## AsP, substitutional Ge on the As site (Ge_As) in a sheet, with 6.25% germanium
GGA-PBEsol results
net spin magnetisation per cell: 1 Bohr magnetons
maximum site-projected spin moment: 0.189 Bohr magnetons

## Pd5AuIn3 [#193], substitutional Cu on the Pd site (Cu_Pd) (14-fold site), 1/20 substitution
r²SCAN results
unit cell dimension a: 7.906 Å
c: 5.614 Å
mean distance between the dopant and its 14 nearest neighbours: 2.931 Å
per-atom volume change ΔV/V0: -0.670 %

## RbBrF2 [R-3m]
LDA results
remark: doubtful: it includes the strain energy of another functional's geometry
ΔEf: -2.0 eV/atom

## B-V2O5 [#15], substitutional C on the O site (C_O) (site 1 of 3), with 10% carbon
DD-r2SCANH results
calculated largest energy gap near the Fermi level: 1.301 eV
calculated gap between the highest occupied and lowest unoccupied levels: 1.301 eV
net spin magnetisation per cell: 2 Bohr magnetons
maximum site-projected spin moment: 0.920 Bohr magnetons
expt.: undoped V2O5 (Pmmn): band gap = 2.1 eV